Computed values

LDA gives MgPb₂Zn₃Te₆ (space group Pmm2, No. 25) (remark: doubtful) an electron band mass of 0.27 m_0.
PBEsol gives Ge₃Si₃N₈ (space group R3, No. 146) (under uniaxial strain of +1.5% in the [0001] direction) an electron band mass of 0.33 m_0.
HSE06 predicts that Si₃Ge₅O₁₆ (space group P1, No. 1) (3 GPa) has an electron band mass of 0.45 m_0.
r2SCAN+SOC gives silicon dioxide (SiO₂) (space group I4₁/amd, No. 141) an electron band mass of 0.42 m_0. Experimentally, SiO2 (amorphous) has an electron mass of 0.5 m_e (film, tunnelling effective mass, thermally grown thin oxide, Fowler-Nordheim tunnelling).
TASK gives KAgO₂ (space group Pmmm, No. 47) an electron band mass of 1.06 m_0.
r²SCAN predicts that Ag₃TlZrS₄ (space group P4̄3m, No. 215) (+1% biaxial (001) strain at constant perpendicular cell length) (remark: doubtful) has an electron band mass of 0.54 m_0.
r2SCAN+rVV10 gives CSe2 (space group Pbcn) (at 6 GPa) an electron band mass of 0.57 m_0.
WC predicts that Cu₂CdSiS₄ (space group I4̄2m, No. 121) has an electron band mass of 0.17 m_0.